First-principles data

* B20 nickel monosilicide (P2$_1$3, #198): PET-OMat-S (machine-learned potential) E$_{form}$ -0.40 eV per atom; vs observed: NiSi (Pnma): formation enthalpy -89.6 kJ/mol (298 K)
* Bi4Se2S3Te (Cm): PBE+D3 E$_{form}$ -0.35 eV per atom
* Ga$_2$TeSe (Cm, #8): MACE-MPA-0+D3(BJ) (machine-learned potential) E$_{form}$ -0.43 eV per atom
* Ge$_2$SeTe (P2$_1$/m, #11): DFT-PBEsol (remark: doubtful: it includes the strain energy of another functional's geometry) E$_{form}$ -0.12 eV per atom
* Hf$_3$Zr$_2$N$_5$ (R$\bar{3}$m, #166): revPBE (remark: doubtful: it includes the strain energy of another functional's geometry) E$_{form}$ -1.76 eV per atom
* LaIn2ScO6 (R3): DFT-PBEsol E$_{form}$ -2.59 eV per atom
* ordered HgS0.125Se0.125Te0.75 (Pmm2, orthorhombic): AM05 (remark: doubtful: it includes the strain energy of another functional's geometry) E$_{form}$ -0.17 eV per atom
* SrNi$_2$As$_2$ (I4/mmm, #139): rVV10 (remark: doubtful: it includes the strain energy of another functional's geometry) E$_{form}$ -0.61 eV per atom
* Al$_4$P$_3$As (Amm2, #38): DFT-PBEsol E$_{form}$ -0.53 eV per atom
* FeSi-type RuSi (P213): DFT-PBE E$_{form}$ -0.63 eV per atom; vs observed: RuSi (phase not stated): formation enthalpy -67 kJ/mol (298 K)
* Hf2ZrTi2N5 (R-3m): DFT-PBE (remark: doubtful: it includes the strain energy of another functional's geometry) E$_{form}$ -1.70 eV per atom
* Ta2Se4S (Cm): PBE+D3(BJ) E$_{form}$ -0.64 eV per atom
* Pt2STe (R3m), sheet, 1 layer: PET-MAD-S 1.6 (machine-learned potential) (remark: doubtful: it includes the strain energy of another functional's geometry) E$_{form}$ -0.26 eV per atom
* Sn5GeSi2 (I-42m): DFT-r2SCAN E$_{form}$ 0.10 eV per atom
* Sc$_2$InGaSi$_4$O$_{14}$ (C2, #5): DFT-r2SCAN (remark: doubtful: it includes the strain energy of another functional's geometry) E$_{form}$ -3.00 eV per atom
* Ti$_7$C$_2$N$_5$ (C2/m, #12): DFT-PBEsol E$_{form}$ -1.69 eV per atom
* NiPt$_3$As$_8$ (R$\bar{3}$, #148): DFT-PBEsol E$_{form}$ -0.47 eV per atom
* Pt$_2$Ge$_3$ (Pnma, #62): optB88-vdW (remark: doubtful: it includes the strain energy of another functional's geometry) E$_{form}$ -0.32 eV per atom
* Mg$_2$CdZnS$_4$ (P3m1, #156): DFT-PBE E$_{form}$ -1.05 eV per atom
* ZrLi (P4/nmm, #129): DFT (LDA) (remark: doubtful: it includes the strain energy of another functional's geometry) E$_{form}$ 0.09 eV per atom
* titanium dioxide (P3$_2$21, #154): DFT-PBEsol E$_{form}$ -2.98 eV per atom; vs observed: TiO2 (rutile, P42/mnm): formation enthalpy -218 kcal/mol, or -3.15 eV/atom
* In$_3$Ga$_2$As$_3$Sb$_2$ (R3m, #160): PET-OMat-S+D3(BJ) (machine-learned potential) E$_{form}$ -0.11 eV per atom
* Ag$_3$Au$_2$CuSn$_6$ (R$\bar{3}$, #148): PET-OMAD-S (machine-learned potential) E$_{form}$ -0.08 eV per atom
* Ga$_3$P$_3$H$_2$ (R3m, #160), isolated sheet, 1-layer-thick film: optB88-vdW (remark: doubtful: it includes the strain energy of another functional's geometry) E$_{form}$ -0.19 eV per atom
* SnMgTiTe$_4$ (R3m, #160): PET-OMat-S (machine-learned potential) (remark: doubtful: it includes the strain energy of another functional's geometry) E$_{form}$ -0.48 eV per atom
* CuInTe2 (P-4m2), sheet, 1 layer: PET-OMat-S+D3(BJ) (machine-learned potential) E$_{form}$ 0.05 eV per atom
* Mn12Si3Ge (Pm-3m): DFT-r2SCAN (remark: doubtful) E$_{form}$ -0.07 eV per atom
* YScAl$_2$N$_4$ (Pmmm, #47): PET-OMat-S (machine-learned potential) E$_{form}$ -1.24 eV per atom
* In$_2$CO (R3m, #160): DFT-r2SCAN (remark: doubtful: it includes the strain energy of another functional's geometry) E$_{form}$ -0.21 eV per atom
* In$_3$GaSe$_4$ (Pm, #6): PET-OMat-S+D3(BJ) (machine-learned potential) E$_{form}$ -0.49 eV per atom
* Ga5N2Sb2As (C2): MACE-MPA-0 (machine-learned potential) E$_{form}$ -0.09 eV per atom
* In$_3$Ga$_2$P$_3$As$_2$ (Cm, #8): PBE+D3(BJ) (remark: doubtful: it includes the strain energy of another functional's geometry) E$_{form}$ -0.23 eV per atom